Computed values

| formula | space group | system | theory | remark | result |
|---|---|---|---|---|---|
| Ga2 Ge1 Mg1 Sb4 | I4̄2m | temperature: 600, bands: hse06, carriers: electrons, doping: 19 | strained cells' levels (r²SCAN, without spin-orbit coupling) | - | conduction-band deformation potential 5.7 eV |
| H1 N1 O1 Sn1 | R3m | - | HSE06+D3 | - | volume 11.0 Å^3/atom |
| As1 Bi1 O3 | P2₁/c | - | r²SCAN+D4 | - | enthalpy of formation -1.38 eV per atom |
| Bi12 Ir15 S16 Sb5 | R3 | - | HSE | - | computed energy band gap 0.92 eV |
| Ag1 Cd2 Cu2 O12 V3 | I4₁/a | - | r²SCAN | - | crystallographic density Dx 5.65 g cm⁻³; energy relative to competing phases 47 meV per atom; cohesive energy 4.81 eV per atom |
| Mg11Cu2Sb8 | P-1 | - | r²SCAN | - | enthalpy of formation -0.40 eV per atom |
| strontium manganese trioxide | Pm3̄m | - | r²SCAN+U | - | crystallographic density Dx 5.78 g cm⁻³; energy relative to competing phases 40 meV per atom |
| B1 Cd1 K1 Se3(010) surface | Cc | - | r²SCAN+rVV10 | perhaps lowered by a distortion | E_surf 0.38 J/m^2 |
| Al2 Hg1 Zn2 | Immm | - | r²SCAN+rVV10 | - | volume 16.6 Å^3/atom |
| Be2 Cu1 Ga1 Se4 | I4̄2m | - | HSE | - | computed Eg (direct) 2.82 eV |
| In1 O3 Ta1 | R3m | - | r²SCANh, of the electrons alone, at long wavelengths | - | optical birefringence 0.101; n 2.578 |
| Cs1 In2 K1 Sb8 | Pmn2₁ | - | perturbation theory (r²SCAN) | - | optical dielectric constant (AMSET input) 10.7 |
| F4 Mg1 Zn1 | P2/c | temperature: 300 | Boltzmann equation in PET-MAD, on a structure that the potential relaxed and DFT didn't | - | mean phonon thermal conductivity κph at 300 K from the Peierls-Boltzmann equation with a learned interatomic potential 6.48 W/m·K; lattice thermal conductivity (LTC) along the highest-LTC direction, MLFF-based BTE, 300 K 7.08 W/m·K; lowest directional lattice thermal conductivity at 300 K from the Boltzmann transport equation with a machine-learning interatomic potential 6.17 W/m·K; max/min LTC anisotropy at 300 K (MLIP-BTE) 1.15; directionally averaged lattice thermal conductivity κL of the isotopically pure crystal at 300 K from the phonon BTE with an ML potential 6.55 W/m·K; mean ratio of phonon linewidth to phonon frequency at 300 K from the Boltzmann equation with MLIP force constants 2.10 % |
| O6 Ta1 Ti1 V1 | I4₁md | - | r²SCAN+U | - | phonon mean free path at 50% cumulative lattice thermal conductivity at 300 K (BTE, r2SCAN+U) 13.3 nm; 4-phonon to total scattering rate ratio τ_4ph⁻¹/τ_tot⁻¹ for heat-carrying modes (phonon BTE, r2SCAN+U, 300 K) 18.6 % |
| quaternary Heusler MnFeCoSi | - | - | r²SCAN | - | G 133 GPa; Young's modulus of elasticity 335 GPa |
| Os4 Si1 Ti2 Zn1 | R3̄m | - | r²SCAN | - | enthalpy of formation -0.46 eV per atom |